Computed values

- CaHgSi (Cmcm): DFT-r2SCAN magnitude of the Hg quadrupole coupling constant 111 MHz, highest nuclear quadrupole resonance frequency of mercury 61.0 MHz
- BaIrInSn (R3m): DFT-r2SCAN magnitude of the Ir quadrupole coupling constant 387 MHz, highest nuclear quadrupole resonance frequency of iridium 194 MHz
- Ba3Ir4Zn4 (I-43m): DFT-r2SCAN magnitude of the Ir quadrupole coupling constant 530 MHz, highest nuclear quadrupole resonance frequency of iridium 265 MHz
- RbHgRhF6 (P312): DFT-r2SCAN magnitude of the Hg quadrupole coupling constant 154 MHz, highest nuclear quadrupole resonance frequency of mercury 77.1 MHz
- SrIrF5 (C2/c): DFT-r2SCAN magnitude of the Ir quadrupole coupling constant 484 MHz, highest nuclear quadrupole resonance frequency of iridium 274 MHz
- Ba2AuAl2 (C2/c): DFT-r2SCAN magnitude of the Au quadrupole coupling constant 283 MHz, highest nuclear quadrupole resonance frequency of gold 159 MHz
- ordered Mg0.5Hg0.5Te (R3m): r2SCAN+rVV10 magnitude of the Hg quadrupole coupling constant 2.01 MHz, highest nuclear quadrupole resonance frequency of mercury 1.00 MHz
- CuAuSn (I4/mmm): DFT-r2SCAN magnitude of the Au quadrupole coupling constant 96.9 MHz, highest nuclear quadrupole resonance frequency of gold 48.5 MHz
- CaAu2Zn10 (Fmmm): DFT-r2SCAN magnitude of the Au quadrupole coupling constant 184 MHz, highest nuclear quadrupole resonance frequency of gold 92.2 MHz
- TiIrSn (Pnma): DFT-r2SCAN magnitude of the Ir quadrupole coupling constant 199 MHz, highest nuclear quadrupole resonance frequency of iridium 113 MHz
- CaIrInGa (C2/m): DFT-r2SCAN magnitude of the Ir quadrupole coupling constant 181 MHz, highest nuclear quadrupole resonance frequency of iridium 99.1 MHz
- Gd2HgPb3 (Cmmm): DFT-r2SCAN magnitude of the Hg quadrupole coupling constant 116 MHz, highest nuclear quadrupole resonance frequency of mercury 63.7 MHz